| Compound | Space group | Case | Method | Remark | Result |
|---|---|---|---|---|---|
| europium nickel germanide EuNi2Ge2 | I4/mmm | -1.5% [110] uniaxial strain | GGA-PBE | doubtful | N(E) within ~0.2 eV of E_F 1.317 states/eV per atom; spin polarization near E_F 45.15 % |
| CSi3 | P-4m2 | +3.6% (001) biaxial strain | GGA-PBEsol | - | N(E) within ~0.2 eV of E_F 0.087 states/eV per atom; strain energy 24.97 meV/atom; mean in-plane normal stress in the tension-positive convention 7.420 GPa |
| NiAs-type MoN | - | - | LAK | - | N(E) within ~0.2 eV of E_F 0.453 states/eV per atom; ⟨v_F⟩ 7.140 10⁵ m/s |
| As2GePb | R3m | - | DFT-LDA | - | N(E) within ~0.2 eV of E_F 0.182 states/eV per atom; ⟨v_F⟩ 3.867 10⁵ m/s |